Simulation summary

compound  case  method  remark  net Rh deposition per ALD cycle at 400 °C [atoms/nm²]
thermally driven ALD of rhodium on Rh(111) with [Rh(η5-C5H5)(η2-C2H4)2] in the first half-cycle and NH$_3$ in the second  doses: 10 Pa for 2 s then 100 Pa for 10 s, with 5 s purges  a mean-field microkinetic model on optB88-vdW//rev-vdW-DF2 (worse than guessing on published processes)  this model missed its lab check; the model has no sink for the precursor's carbon, so any that stays limits growth; self-limited growth  2.5